DFT results

Compound & Space group & Functional & Largest atomic moment [μB] & Magnetisation [T] & Size of the spin polarisation at Fermi level [%] & Lead of parallel spins over the best other order [meV per magnetic atom] \\
\hline
OsFeMnNaO$_{6}$ & R3 & r2SCAN & 3.72 & 0.67 & 100 & 13 \\